DFT results

DFT (r2SCAN) gives HLi4P(001) surface [#88] (15.1 Å film) a z_max − z_min of the slab's atomic positions of 13.69 angstrom. r²SCAN+rVV10 predicts that a neutral native Sb interstitial (Sb_i) in AlGa2P2Sb [#156] (24-atom cell, from the pure elements) (remark: doubtful: it includes the strain energy of another functional's geometry) has a defect formation enthalpy ΔHf of 4.49 eV.